DFT results

At the rev-vdW-DF2 on r2SCAN+rVV10 geometries level, the reaction Hf-O + H2 → Hf-H + H-O of one molecule with one Hf-O bond in a-Hf$_{2}$Si$_{2}$O$_{5}$N$_{2}$ (one typical scissile bond (2.11 Å), attack at Hf bearing 4 O and 2 N, leaving-group O attached to 1 Si and 2 Hf at 97° and 100° to the scissile bond) (remark: barely checked against measurements; a learned potential made the glass; other bonds change too; probably about 0.2 eV too low, to judge by coupled cluster on molecules; the search is unsure in glasses with a metal; includes the molecule's move from another atom, where it may react more easily) shows an activation barrier (from the molecule's lowest state beside the bond) of 2.02 eV.

According to HSE06-D3(BJ)//r2SCAN+rVV10 with a ωB97M-V cluster correction, the reaction O-H* + SiCl4 + pyridine → O-SiCl3* + pyridine·HCl (first ligand exchange) on α-cristobalite SiO2(101) with 4.9 single silanols per nm² (1.63 nm² cell) (remark: r2SCAN+rVV10 missed its lab check on barriers) has an activation barrier (from the adsorbed state) of 0.64 eV, a transition-state energy (relative to the separated reactants) of -0.74 eV, a reverse barrier (from the adsorbed products) of 1.48 eV and an overall barrier (largest rise from any state to a later one, desorption included) of 1.39 eV.

According to rev-vdW-DF2//r2SCAN+rVV10, the reaction SiH3Cl(g) → SiH2Cl* + H* (dissociative adsorption) at the two atoms of one dimer (bare Ge and bare Ge) on otherwise Cl-covered Ge(001) with a (2×1) reconstruction (periodic surface cell, 2.56 nm²) (remark: r2SCAN+rVV10 missed its lab check on barriers) has an activation barrier (from the adsorbed state) of 0.70 eV, a transition-state energy (relative to the separated reactants) of 0.18 eV and a reverse barrier of 1.53 eV.

At the HSE06-D3(BJ)//r2SCAN+rVV10 level, the reaction C3H8(g) → CH(CH3)2* + H* (dissociative adsorption; CH(CH3)2 goes to the In atom and H to the N atom) at two bonded surface atoms (bare In and bare N) on InN(11$\bar{2}$0) surface without adsorbates (periodic surface cell, 1.40 nm²) (remark: r2SCAN+rVV10 missed its lab check on barriers; the saddle covers only part of the step) shows an activation barrier (from the adsorbed state) of 1.34 eV and a transition-state energy (relative to the separated reactants) of 0.78 eV.